When Sc<sub>3</sub>FeRh<sub>4</sub> (space group P4/mmm, No. 123) is calculated with r²SCAN, the average atomic basin volume of scandium from Bader analysis is 9.9 Å3, the average atomic basin volume of iron from Bader analysis is 11.3 Å3 and the average atomic basin volume of rhodium from Bader analysis is 21.2 Å3.
We ran r2SCAN+U+rVV10 on HfTiI<sub>6</sub> (space group C2/m, No. 12) and found that its average atomic basin volume of hafnium from Bader analysis is 14.0 Å3, its average atomic basin volume of titanium from Bader analysis is 12.8 Å3 and its average atomic basin volume of iodine from Bader analysis is 46.2 Å3.
When Y2ZnB2 (space group Cmmm) is calculated with r²SCAN, the average atomic basin volume of yttrium from Bader analysis is 15.4 Å3, the average atomic basin volume of zinc from Bader analysis is 25.0 Å3 and the average atomic basin volume of boron from Bader analysis is 13.5 Å3.
We ran r²SCAN on MgCu<sub>5</sub> (space group R32, No. 155) and found that its average atomic basin volume of magnesium from Bader analysis is 5.1 Å3 and its average atomic basin volume of copper from Bader analysis is 13.8 Å3.
When NpMo<sub>2</sub>O<sub>6</sub> (space group P4<sub>2</sub>/mnm, No. 136) is calculated with r2SCAN+U, the average atomic basin volume of neptunium from Bader analysis is 15.5 Å3, the average atomic basin volume of molybdenum from Bader analysis is 11.4 Å3 and the average atomic basin volume of oxygen from Bader analysis is 12.8 Å3.
When Cr<sub>2</sub>FePd<sub>8</sub> (space group C2/m, No. 12) is calculated with r²SCAN, the average atomic basin volume of chromium from Bader analysis is 10.8 Å3, the average atomic basin volume of iron from Bader analysis is 10.9 Å3 and the average atomic basin volume of palladium from Bader analysis is 16.0 Å3.
When ThPuP<sub>2</sub> (space group R-3m, No. 166) is calculated with r²SCAN, the average atomic basin volume of thorium from Bader analysis is 22.4 Å3, the average atomic basin volume of plutonium from Bader analysis is 21.2 Å3 and the average atomic basin volume of phosphorus from Bader analysis is 27.2 Å3.
When LaAuAs<sub>2</sub> (space group Pnma, No. 62) is calculated with r²SCAN, the average atomic basin volume of lanthanum from Bader analysis is 21.4 Å3, the average atomic basin volume of gold from Bader analysis is 20.4 Å3 and the average atomic basin volume of arsenic from Bader analysis is 24.8 Å3.
We ran r²SCAN on NdYCu<sub>2</sub>O<sub>4</sub> (space group P-3m1, No. 164) and found that its average atomic basin volume of neodymium from Bader analysis is 16.8 Å3, its average atomic basin volume of yttrium from Bader analysis is 13.2 Å3, its average atomic basin volume of copper from Bader analysis is 20.3 Å3 and its average atomic basin volume of oxygen from Bader analysis is 14.9 Å3.
We ran r²SCAN on InAsO<sub>3</sub> (space group Pnma, No. 62) and found that its average atomic basin volume of indium from Bader analysis is 11.9 Å3, its average atomic basin volume of arsenic from Bader analysis is 12.7 Å3 and its average atomic basin volume of oxygen from Bader analysis is 12.7 Å3.
When Pt<sub>2</sub>Ag<sub>2</sub>Au<sub>3</sub> (space group C2/m, No. 12) is calculated with r²SCAN, the average atomic basin volume of platinum from Bader analysis is 17.1 Å3, the average atomic basin volume of silver from Bader analysis is 14.9 Å3 and the average atomic basin volume of gold from Bader analysis is 17.7 Å3.
We ran r²SCAN on TiTa2Al2 (space group P4/mbm) and found that its average atomic basin volume of titanium from Bader analysis is 12.0 Å3, its average atomic basin volume of tantalum from Bader analysis is 21.5 Å3 and its average atomic basin volume of aluminum from Bader analysis is 13.6 Å3.
When Pb<sub>3</sub>(AsO<sub>4</sub>)<sub>2</sub> (space group R-3m, No. 166) is calculated with r²SCAN, the average atomic basin volume of lead from Bader analysis is 20.2 Å3, the average atomic basin volume of arsenic from Bader analysis is 7.5 Å3 and the average atomic basin volume of oxygen from Bader analysis is 14.1 Å3.
When Ca<sub>2</sub>AgGa<sub>5</sub> (space group Cmcm, No. 63) is calculated with r²SCAN, the average atomic basin volume of calcium from Bader analysis is 14.4 Å3, the average atomic basin volume of silver from Bader analysis is 29.2 Å3 and the average atomic basin volume of gallium from Bader analysis is 21.2 Å3.
We ran r²SCAN on HfPd<sub>9</sub>Ag<sub>2</sub> (space group P4/mmm, No. 123) and found that its average atomic basin volume of hafnium from Bader analysis is 12.1 Å3, its average atomic basin volume of palladium from Bader analysis is 16.1 Å3 and its average atomic basin volume of silver from Bader analysis is 15.1 Å3.
We ran r²SCAN on CaPdSb (space group Pnma, No. 62) and found that its average atomic basin volume of calcium from Bader analysis is 14.0 Å3, its average atomic basin volume of palladium from Bader analysis is 24.2 Å3 and its average atomic basin volume of antimony from Bader analysis is 29.8 Å3.